{"compound": "TaNb2Mo2Si10", "space_group": "Fmmm", "method": "optB88-vdW", "electronic density of states near the Fermi level (within about 0.4 eV) [states/eV per atom]": 0.288}
{"compound": "Sn3Si5", "space_group": "P3m1", "method": "DFT (LDA)", "electronic density of states near the Fermi level (within about 0.4 eV) [states/eV per atom]": 0.209}